Computed values

Compound  Symmetry  System  Theory  Result
triclinic gadolinium copper oxide Gd3CuO6  P-1, #2  temperature: 300, grain: 50  Boltzmann equation in r2SCAN+U  r2SCAN+U BTE mode-averaged phonon linewidth normalized by frequency at 300 K 2.60 %; κC/(κP + κC) at T = 300 K (r2SCAN+U phonon BTE) 13.49 %
orthorhombic Ba2 Cu2 La1 Nb1 O8  Ima2, #46  temperature: 300  Boltzmann equation in r2SCAN+U  r2SCAN+U BTE mode-averaged phonon linewidth normalized by frequency at 300 K 2.72 %; κC/(κP + κC) at T = 300 K (r2SCAN+U phonon BTE) 18.66 %
tetragonal gallium vanadium oxide Ga2VO4  P4122, #91  temperature: 300, grain: 50  Boltzmann equation in r2SCAN+U  r2SCAN+U BTE mode-averaged phonon linewidth normalized by frequency at 300 K 0.86 %; κC/(κP + κC) at T = 300 K (r2SCAN+U phonon BTE) 1.86 %
monoclinic magnesium nickel oxide Mg2NiO3  C2/m, #12  -  Boltzmann equation in r2SCAN+U  r2SCAN+U BTE mode-averaged phonon linewidth normalized by frequency at 300 K 0.96 %